Computed values

Calculations on W2MoS6 in P3m1 with r2SCAN+D3(BJ) yield a lowest optical phonon at the zone centre (negative if imaginary) of 21.85 cm⁻¹.
With PET-MAD-S 1.6 (machine-learned potential), we obtain for KGaF4 in I-4m2 a lowest optical phonon at the zone centre (negative if imaginary) of -37.39 cm⁻¹.
Calculations on Ti2GaAl in P4/mmm (+1.5% biaxial strain in the (001) plane) with MACE-MPA-0 (machine-learned potential) yield a lowest optical phonon at the zone centre (negative if imaginary) of 143.8 cm⁻¹.
With PET-OMAD-S+D3(BJ) (machine-learned potential), we obtain for β-SbO2 (uniaxial [100] strain of -3%) a lowest optical phonon at the zone centre (negative if imaginary) of 86.91 cm⁻¹.